amorphous In-Ga-Zn oxide (In:Ga:Zn = 2:1:3), In atom (bonded to 5 O; to 6 O without the defect; 2.48 Å from the defect) at an O vacancy holding one H (charge +1; as H on metal; the missing O was bonded to 2 In, 1 Ga and 1 Zn; nearest metals Ga at 1.7 Å, In at 2.2 Å, In at 2.5 Å, Zn at 2.5 Å and Ga at 3.2 Å) by HSE06 on r2SCAN geometries (remark: such values missed their lab check, which had only other elements; a learned potential made the glass) => ¹¹⁵In NMR quadrupolar coupling parameter C_Q 256 MHz
amorphous In-Ga oxide (In:Ga = 1:1), In atom (bonded to 5 O; 3.09 Å from the defect) at interstitial H (charge +1; as a hydroxyl; nearest metals In at 2.5 Å, Ga at 2.7 Å, In at 2.7 Å, In at 2.8 Å and Ga at 2.9 Å) by r2SCAN (remark: such values missed their lab check, which had only other elements; a learned potential made the glass) => ¹¹⁵In NMR quadrupolar coupling parameter C_Q 163 MHz, η (EFG) 0.81
In-Zn-O in the amorphous phase (In:Zn at. ratio 5:1), In atom (bonded to 6 O at 2.10 to 2.34 Å), quenched, defect-free, sample ID 5 by r2SCAN (remark: such values missed their lab check, which had only other elements; a learned potential made the glass) => ¹¹⁵In NMR quadrupolar coupling parameter C_Q -105 MHz, η (EFG) 0.86
amorphous mixed oxide of indium, gallium and zinc in the atomic proportions 10:1:1, In atom (with a share of the trapped electrons; neighbours O at 2.14, 2.15, 2.17 and 2.30 Å; nearest metal In at 3.00 Å; 1.72 Å from the defect) at an O vacancy (charge 0; the missing O was bonded to 4 In; nearest metals In at 1.7 Å, In at 2.0 Å, In at 2.5 Å, In at 2.9 Å and Zn at 3.7 Å) by r2SCAN (remark: such values missed their lab check, which had only other elements; a learned potential made the glass) => ¹¹⁵In NMR quadrupolar coupling parameter C_Q 132 MHz, η (EFG) 0.68